Calculated properties

## Ag3Zn7Al2 in P2/m, No. 10
r²SCAN results
nearest neighbours (Zn–Zn): 2.51 Å
nearest neighbours (Zn–Al): 2.60 Å
nearest neighbours (Ag–Zn): 2.61 Å
nearest neighbours (Ag–Ag): 2.75 Å

## Ca3Ag2Ga9 in Immm, No. 71
r²SCAN results
nearest neighbours (Ga–Ga): 2.54 Å
nearest neighbours (Ag–Ga): 2.69 Å
nearest neighbours (Ca–Ga): 3.11 Å

## olivine-type lithium manganese arsenate
r2SCAN+U results
nearest neighbours (As–O): 1.68 Å
nearest neighbours (Mn–O): 2.13 Å
nearest neighbours (Li–O): 2.15 Å

## Y8RuIn2 in C2/m, No. 12
r²SCAN results
nearest neighbours (Y–Ru): 2.72 Å
nearest neighbours (Y–In): 3.14 Å

## Ca3In2Ga4 in P3m1, No. 156
r²SCAN results
nearest neighbours (Ga–Ga): 2.75 Å
nearest neighbours (In–Ga): 2.77 Å
nearest neighbours (In–In): 2.80 Å
nearest neighbours (Ca–Ga): 3.02 Å

## Y4COS2 in P2/m, No. 10
r²SCAN results
nearest neighbours (Y–C): 2.46 Å
nearest neighbours (Y–O): 2.51 Å
nearest neighbours (Y–S): 2.75 Å

## Ba4As2S in I-42d, No. 122
r2SCAN+rVV10 results
nearest neighbours (Ba–As): 3.22 Å
nearest neighbours (Ba–S): 3.23 Å

## CdNpF6 in R-3, No. 148
r²SCAN results
nearest neighbours (Np–F): 2.17 Å
nearest neighbours (Cd–F): 2.22 Å